Calculated properties

Compound & Case & Functional & Remark & Isotropic hyperfine constant A$_{iso}$ of ¹¹⁵In [MHz] & Weakest principal hyperfine coupling to the indium-115 nucleus [MHz] & Intermediate-magnitude principal value of the ¹¹⁵In hyperfine tensor [MHz] & Principal value of A(¹¹⁵In) with the largest magnitude [MHz] \\
\hline
amorphous InGaZnO$_4$ with a low mass density of 5.53 g cm⁻³ & In atom (neighbours O at 2.08, 2.09, 2.17, 2.18 and 2.23 Å; nearest metal Ga at 2.96 Å; 4.73 Å from the defect) at an O vacancy with one H 3.2 Å away (charge 0; as H on metal; the missing O was bonded to 3 In and 1 Ga; the metals nearest to the vacant site are In at 1.9 Å, Zn at 2.1 Å, In at 2.3 Å, Ga at 3.0 Å and Ga at 3.5 Å) & HSE06 on r2SCAN geometries & not checked against measurements; a learned potential made the glass; this method's Ga and In couplings were 30 to 70% too small in two measured radicals; the isotropic part lacks core polarization; this form is never the stable one in HSE06 & 126 & 123 & 124 & 130 \\